Computed values

At the GGA-PBEsol level, zinc-blende SiGe (F-43m) shows a polycrystalline longitudinal sound velocity of 6.329 km s⁻¹, a transverse elastic wave velocity in the polycrystal of 3.822 km s⁻¹ and a ΘD (elastic) of 454.2 K. At the PW91 level, L12 AuCu3 (Pm-3m) (on the lattice of PdCu3) (remark: doubtful) shows an average band velocity magnitude at EF of 8.673 10⁵ m/s.